OH-terminated amorphous TiO2 (4.1 OH nm⁻²), reaction Ru(tmm)(CO)3 → Ru(tmm)(CO)2* + CO (Ru(tmm)(CO)3 = tricarbonyl(trimethylenemethane)ruthenium) at a full inhibitor layer of acetylacetone (enol) (bound by Hacac + OH* → C5H7O2* + H2O; 2.0 per nm²), less one molecule per cell,, 1.46 nm² cell, gas at 10 Pa; transition-state theory on HSE06-D3(BJ)//r²SCAN+rVV10 (remark: not checked against measurements; from a constrained structure, not a true saddle; one patch of a glass that a learned potential made; with estimated vibrations); log10 of the net rate per site in s⁻¹, ignoring competing reactions (150 °C) -13.8; log10 of the net rate per site in s⁻¹, ignoring competing reactions (250 °C) -11.3; log10 of the net rate per site in s⁻¹, ignoring competing reactions (350 °C) -9.6
gas-phase reaction ZrCl3(OMe) → ZrCl3 + OMe; a collision-limit estimate on ωB97M(2)//PBE0-D3(BJ) (remark: not checked against measurements); log10 of an upper bound on the high-pressure rate constant in s⁻¹ (200 °C) -35.2; log10 of an upper bound on the high-pressure rate constant in s⁻¹ (300 °C) -25.8; log10 of an upper bound on the high-pressure rate constant in s⁻¹ (400 °C) -19.2